- MnZn5 (Cmmm): PBEsol atomic volume 13.3 Å³/atom
- ScHfRh2 (Fm-3m): mBEEF atomic volume 16.7 Å³/atom
- VPd2Cu (I4/mmm): r2SCAN atomic volume 13.8 Å³/atom
- B2NP (P-4m2), biaxially strained by +1% in the (001) plane: GFN1-xTB (tight binding) atomic volume 9.0 Å³/atom
- NbCr2C2 (R-3m): HSE06 atomic volume 10.2 Å³/atom
- Cs2Pt (Fm-3m): r2SCAN atomic volume 45.1 Å³/atom
- HfZrTi2Ta4Ge4 (Amm2): r2SCAN atomic volume 17.8 Å³/atom
- Fr2NaH3 (I4/mmm): PBEsol atomic volume 26.0 Å³/atom